DFT results

IrSrBa₂O₆ (No. 12) by PBEsol => net magnetic moment 0.29 μB/atom
SnInPd₃(100) surface (No. 12), film thickness 19.4 Å by r2SCAN+rVV10 => surface energy 1.22 J/m2
Sn₂InNi₈ (No. 71), neutral indium antisite on the tin site, 33-atom host supercell, chemical potentials taken from the elemental phases by PBEsol => formation energy 0.54 eV
La5Rh2Ge (Fmmm), Sn substituting for Ge, 1 in 4 by PBEsol => density of states within about 0.4 eV of the Fermi level 0.924 states/eV per atom
CuPt₂Mo (No. 123) by r2SCAN+SOC (remark: doubtful: it includes the strain energy of another functional's geometry) => formation energy -0.29 eV/atom
Li2ZnSi (P63/mmc), (0001) surface, 4.1 Å film by MS-PBEl => electron affinity 1.63 eV
W₂NbGe₂Si₄ (No. 107) by r2SCAN => formation energy -0.23 eV/atom
AlB2-type YB₂, palladium substitutional on yttrium, 1 out of 18 by LDA => density of states within about 0.4 eV of the Fermi level 0.335 states/eV per atom
CoKRb₂H₆ (No. 225) by r2SCAN => volume 14.6 Å³/atom
tau-AlMn by HSE06 => density of states within about 0.4 eV of the Fermi level 0.394 states/eV per atom, spin polarisation near the Fermi level -40.19 %, largest spin moment on one atom 3.924 μB; vs measured: AlMn (τ, P4/mmm): ordered moment 1.94 μB (for Mn)
TiAlSiN(101̄0) surface (No. 186), film thickness 9.8 Å by PET-OMAD-S (machine-learned potential) (remark: doubtful: the cells may differ in a second way, such as a distortion that only some of them made, so their differences needn't come from the stated change) => surface energy 1.48 J/m2
ordered In₀.₅Al₀.₅Sb (No. 115) by v2-sregTM => calculated widest gap near the Fermi level 0.834 eV, calculated gap between filled and empty levels 0.834 eV